{"compound": "HfSSe", "space_group": "Cm", "system": "freestanding sheet, 1L nanosheet", "method": "PBE+D3(BJ)", "avg. NN distance rNN [Å]": 2.576, "distance between the outermost atomic planes [Å]": 3.281, "a-axis lattice constant [Å]": 3.671, "unit cell dimension b [Å]": 19.03}
{"compound": "Mg2ZnAs2P4", "space_group": "P-42m", "method": "r²SCAN", "density ρ [g/cm³]": 3.295, "avg. NN distance rNN [Å]": 2.486, "a-axis lattice constant [Å]": 5.808, "unit cell dimension c [Å]": 5.792, "mean nearest-neighbour (NN) distance of magnesium for a coordination number of 4 [Å]": 2.563, "mean nearest-neighbour (NN) distance of zinc for a coordination number of 4 [Å]": 2.444}
{"compound": "orthorhombic MnP", "space_group": "Pnma", "system": "(001) surface, 11.7 Å film", "method": "CHGNet 0.3.0 (machine-learned potential)", "surface energy per unit area [J/m^2]": 0.92}
{"compound": "SnCs2Br3Cl3", "space_group": "Fmm2", "method": "GW (G0W0 from PBE)", "theoretical Eg [eV]": 3.88}
{"compound": "Zr3Si", "space_group": "P4_2/n", "method": "r2SCAN+D3(BJ)", "mean density of states in a window of roughly ±0.4 eV centred on EF [states/eV per atom]": 0.903}
{"compound": "NiCoB2 (100)", "space_group": "C2/m", "system": "d_slab = 10.8 Å", "method": "PW91", "remark": "doubtful: it includes the strain energy of another functional's geometry", "surface energy per unit area [J/m^2]": 2.31}
{"compound": "Be2CaGe2 (100)", "space_group": "P4/nmm", "system": "d_slab = 8.1 Å", "method": "LDA", "remark": "doubtful: the k-mesh, or the interpolation on it, may be too coarse", "mean density of states in a window of roughly ±0.2 eV centred on EF [states/eV per atom]": 0.286}
{"compound": "ordered Sn0.5Si2Ge1.5C", "space_group": "Imm2", "method": "PET-OMAD-S (machine-learned potential)", "bulk modulus B [GPa]": 103}